Calculated properties

| Crystal | Symmetry | System | Theory | Remark | Result |
|---|---|---|---|---|---|
| LaRe$_{2}$Si$_{2}$ | Imma, orthorhombic | r2SCAN-relaxed structure, a < b < c | LAK | - | Sharvin conductance per unit area through the (001) plane 0.0928 ×10¹⁵ S/m²; Sharvin conductance per unit area through the (100) plane 0.296 ×10¹⁵ S/m²; Sharvin conductance per unit area through the (010) plane 0.242 ×10¹⁵ S/m²; Sharvin conductance per unit area through the (110) plane 0.273 ×10¹⁵ S/m²; Sharvin conductance per unit area through the (101) plane 0.293 ×10¹⁵ S/m²; Sharvin conductance per unit area through the (011) plane 0.238 ×10¹⁵ S/m² |
| substitutional Ge on the Ta site in amorphous TaN | - | averaged over the different sites | PBEsol on r2SCAN geometries | not checked against measurements; a learned potential made the glass; the glass settled further at some sites | site-substitution energy against elemental bulk Ge and Ta 2.76 eV |
| organosilicate glass (SiCOH) with CH2 as a quarter of its bridges (modelled as Si32C16O48H32) | - | reaction Si-C + HF → Si-F + H-C of one molecule with one Si-C bond, at one 1.86 Å bond picked as typical, with the attacked Si bonded to 2 O and 2 C, and the leaving C to 2 H and 2 Si at angles of 108°, 110° and 118° to the bond, before the molecule comes | r2SCAN+rVV10 | the glass is a bond-switching model | partial charge of the attacked silicon from Bader analysis 3.04 e; Bader charge of the leaving carbon -1.41 e |
| ZrSi2 | Cmcm | B on Si's site, the 4c Si site whose nearest neighbor is Si at 2.39 Å | r²SCAN | not checked against measurements | formation energy above that of the most favorable B site, at the Zr-rich extreme where the formation energy of a native defect falls to zero 0.00 eV; formation energy above that of the most favorable B site, at the Si-rich extreme where the formation energy of a native defect falls to zero 0.00 eV; ΔE$_{f}$ relative to the most stable B site (midpoint chemical potentials) 0.00 eV |
| bare Cu2O(111) | - | ordered monolayer of the sulfonic acid C12H26O3S (R-SO3H → RSO3* + H*, R = dodecyl, H* on a surface anion), 4.84 molecules per nm², 3 per cell | rev-vdW-DF2 | this kind of calculation missed its lab check; such tilts were far too large; a non-stoichiometric surface may be more stable; not every molecule is bonded to the surface; protons moved, so the layer isn't quite the equation's product; includes a rearrangement of the surface | mean chain tilt from the substrate normal 34 deg |
| a-HfO$_{2}$ with an OH site density of 6.7 sites/nm² | - | reaction C3H7Cl2OSi* + H2O → C3H8Cl2OSi + OH* at a full inhibitor layer of trichloro(propyl)silane (bound by Si(nPr)Cl3 + H* → SiC3H7Cl2* + HCl; 2.5 per nm²), 1.19 nm² of surface per supercell | r2SCAN+rVV10 | this method missed its lab check on layers' densities and losses; one patch of a glass that a learned potential made | E$_{a}$ from the adsorbed state 1.06 eV; transition-state energy relative to the separated reactants 0.24 eV; E(adsorbed products) − E(separated reactants) 0.10 eV; reaction energy from the separated reactants to the separated products 0.94 eV; product desorption energy 0.83 eV |
| tetragonal PbTiO$_{3}$ | P4mm, tetragonal | zinc at the titanium position, growth conditions chosen to minimise the dopant's formation energy, chemical potentials of -2.18 eV (Zn) and -8.05 eV (Ti) referenced to the elements | r2SCAN with HSE06 band edges | not checked against measurements | formation energy in the -1 charge state with the Fermi level at the valence band maximum 2.57 eV; formation energy in the -2 charge state with the Fermi level at the valence band maximum 2.83 eV; defect formation energy at mid-gap -0.23 eV |
| non-crystalline In-Zn oxide of metal composition In:Zn = 1:2 | - | O vacancy (charge +1; the missing O was bonded to 4 Zn; nearest metals Zn at 1.9 Å, Zn at 1.9 Å, Zn at 2.0 Å, Zn at 2.4 Å and Zn at 3.4 Å) | r²SCAN | not checked against measurements; a learned potential made the glass; it may ionize in a larger cell; this form is never the stable one in HSE06 | square root of the second central moment of the full EPR spectrum due to In, Ga and H hyperfine interactions 19.2 mT; standard deviation of the full EPR spectrum due to In, Ga and H hyperfine splittings excluding the largest-contributing nucleus 17.3 mT; spin participation ratio (as a fraction of a cell of about 160 atoms) 0.118 |
| silicon (110) surface, fully hydrogen-terminated with one H per top Si atom, after adsorbing 2.4 HF per nm² | - | removal of one surface atom as SiF3(g), periodic surface cell, 1.25 nm² in area | r2SCAN+rVV10 | not checked against measurements; a rebuilt layer, which a real surface needn't reach; an upper bound | removal energy at the easiest site found, with any ligands taken from the surface 3.08 eV |
| CuAl$_{2}$ | I4/mcm, tetragonal | unsupported 0.57-nm-thick nanosheet with (110) faces, made, atomic layers: 5, termination: Al on both faces, as-cut spacing to next Al layer: 1.35 Å, adsorbate: ordered F on top face, coverage: 4.9 atoms/nm², temperature: 300 K, transport direction: [1$\bar{1}$$\bar{1}$] | r²SCAN | not checked against measurements | Sharvin conductance per unit width with E$_{F}$ shifted by -0.2 eV 4.02 G₀/nm; Sharvin conductance per unit width with E$_{F}$ shifted by -0.1 eV 4.43 G₀/nm; Sharvin conductance per unit width with E$_{F}$ shifted by +0.1 eV 4.82 G₀/nm; Sharvin conductance per unit width with E$_{F}$ shifted by +0.2 eV 4.01 G₀/nm |
| NH$_{3}$/fluorinated β-Ga$_{2}$O$_{3}$(010) (F_t 2.9 nm⁻², F_br 8.7 nm⁻²) | - | coverage 0.73 × 10¹⁴ cm⁻², molecular state | r2SCAN+rVV10 | not checked against measurements; the surface is metastable, as it has a lower form; a bond of the surface opens | adsorption energy, negative when adsorption is favourable -2.20 eV |
| α-AlF$_{3}$ (11$\bar{2}$0) | - | periodic surface cell, 1.39 nm² in area | r2SCAN+rVV10 | - | slab VBM vs. vacuum -10.54 eV; conduction band minimum of the slab relative to vacuum -3.43 eV |
| disordered RuO$_{2}$ adlayer on Ru(0001) with surface OH coverage of 3.8 per nm² (model of native RuOx on Ru) | - | reaction pyridine → C5H5N* (in which its C bonds to the surface's O), 1.57 nm² supercell, gas pressure 10 Pa | transition-state theory on optB88-vdW//r2SCAN+rVV10 | r2SCAN+rVV10 missed its lab check on sticking probabilities; a higher saddle may lie on the way; includes a rearrangement of the surface; its electronic state is in doubt; one patch of a glass that a learned potential made; with estimated vibrations | log10 of the forward rate constant from the adsorbed state (s⁻¹) at 250 °C -5.5 |
| HF-mediated Si–Ge bond hydrolysis in Si(GeH$_{3}$)(OH)$_{2}$–GeH$_{3}$ (SiGe cluster model) in water | - | 1 M etchant, +3 explicit H2O, direct reaction, no adduct formed | PBE0-D3(BJ)/SMD//B3LYP-D4 | this method missed its lab check; ωB97M-V's barriers for Ge and SiGe are far above those from measured etch rates | Δ‡G at 25 °C (greatest increase from the reactants or any preceding local minimum) 81.5 kJ mol⁻¹; log10 of the Eyring rate constant per bond (s⁻¹) at 25 °C and 1 M etchant -1.5 |
| Al replacing Ga, plus added H, near the interface of an amorphous Al$_{2}$O$_{3}$ layer on amorphous InGaZnO$_{4}$ | - | z = 6.3 Å into amorphous InGaZnO$_{4}$, with z = 0 at interface 1 | r²SCAN | one site in one model; includes a wider rearrangement of the stack; not checked against measurements | E$_{bind}$ (> 0 if bound) relative to interstitial H 4.7 Å into amorphous InGaZnO$_{4}$, E$_{F}$ at VBM (a-InGaZnO$_{4}$) -0.08 eV; H binding energy relative to interstitial H 4.7 Å into a-InGaZnO$_{4}$, positive if bound, E$_{F}$ at midgap of a-InGaZnO$_{4}$ -0.08 eV; binding energy of H relative to interstitial H at 4.7 Å into the amorphous InGaZnO$_{4}$, positive for bound, E$_{F}$ at the a-InGaZnO$_{4}$ CBM -0.08 eV |
| pristine Mo(110) surface | - | reaction MoCl4* → MoCl3* + Cl* (further dissociation; following MoCl5 → MoCl4* + Cl*; the grafted Mo is bonded to four Mo of the surface), slab model with a 1.12 nm² lateral cell | r2SCAN+rVV10 | - | transition-state interatomic distance of the Mo–Cl bond broken in the reaction 2.67 Å; lower bound on the imaginary vibrational wavenumber of the transition state 60 cm⁻¹ |
| gaseous Mg(NMe2)2 | - | name: bis(dimethylamido)magnesium | ωB97M-V without VV10//ωB97X-D3(BJ) | - | net dipole moment 0.00 D |
| gaseous CoCp(C2H4)⁺ | - | quartet, cation of: (cyclopentadienyl)(ethylene)cobalt | r2SCAN-D4//ωB97X-D3(BJ) | the doublet is spin-contaminated, so the true gap may differ much | change in electronic energy from quartet to doublet 0.08 eV |
| gas-phase electron-impact dissociative ionization W(NO) + e⁻ → NO⁺ + W + 2e⁻ | - | - | ωB97M-V//ωB97X-D3(BJ) | not checked against measurements; a ground state's spin is unsure; spin-contaminated | thermodynamic threshold energy at 0 K 12.02 eV |
| conversion of aqueous [Cu(H$_{2}$O)$_{6}$]²⁺ to [Cu(C$_{6}$H$_{4}$NO$_{2}$)(H$_{2}$O)$_{4}$]⁺ with uptake of one C$_{6}$H$_{4}$NO$_{2}$⁻ and loss of 2 H$_{2}$O | - | ligand, in any protonation state: picolinate | ωB97M-V/C-PCM//B3LYP-D4 with no outer waters | the same calculation in ωB97M-V/SMD missed its lab check | log10 of the stability constant at 25 °C 22.0 |
| AlN | F$\bar{4}$3m, cubic | C_N at the (111) intrinsic stacking fault, charge state -1, relative to its bulk site on the lower-energy side of the polar fault | HSE06 on r2SCAN geometries (VASP) | not checked against measurements; uncertain by about 0.02 eV from the potential step across the fault | relative defect energy ΔE at a hexagonal (h) site 0.3 Å from the fault mid-plane towards the anion-polar face 0.248 eV; site energy ΔE in a hexagonal (h) stacking environment, 2.2 Å from the centre of the planar defect towards the cation-terminated face 0.497 eV; site energy at 2.8 Å from the fault center toward the anion face (cubic stacking) 0.001 eV |
| 9R Li | R$\bar{3}$m, rhombohedral | - | r2SCAN + Boltzmann transport with electron-phonon scattering | - | a-axis phonon-limited resistivity at 295 K 9.32 μΩ-cm; electrical resistivity due to phonon scattering at 295 K, current along c 8.79 μΩ-cm; resistivity due to phonon scattering at T = 295 K (1/σ$_{avg}$, with σ averaged over directions) 9.14 μΩ-cm; electron mean free path at 295 K, ρλ/ρ$_{ph}$ 10.7 nm |
| pristine Cu(111) | - | (cyclopentadienyl)tris(dimethylamido)hafnium adsorbed on a full inhibitor layer of acetylacetone (enol) (bound by Hacac → C5H7O2* + ½ H2; 2.7 per nm²), 1.48 nm² of surface per supercell | transition-state theory on r2SCAN+rVV10 | not checked against measurements; the inhibitors move aside, over an unknown barrier; with estimated vibrations | log10 of the molecular desorption rate constant in s⁻¹ at 150 °C 11.9 |
| cleavage of free SO(OH)$_{2}$⁺ into SO$_{2}$(OH) and H with the charge retained on the H fragment | - | parent molecule: sulfurous acid | ωB97M-V//ωB97X-D3(BJ) | not checked against measurements | E$_{diss}$ at 0 K 6.94 eV |